Computed values

| Compound | Symmetry | Theory | Quadrupole coupling size (Gd) [MHz] | Highest NQR line (Gd) [MHz] |
|---|---|---|---|---|
| BaGd2Cl8 | C2/m, monoclinic | r2SCAN+rVV10 | 228 | 114 |